First-principles data

DFT (r2SCAN) predicts that an In atom (bonded to 5 O; to 6 O without the defect; 2.09 Å from the defect) at an O vacancy (charge 0; the missing O was bonded to 3 In and 1 Ga; nearest metals In at 1.5 Å, In at 2.1 Å, Ga at 2.5 Å, In at 2.8 Å and Ga at 3.5 Å) in InGaZnO4 in the amorphous state (remark: such values missed their lab check, which had only other elements; a learned potential made the glass) has a ¹¹⁵In quadrupolar coupling constant C_Q of 184 MHz and a ηQ of 0.69.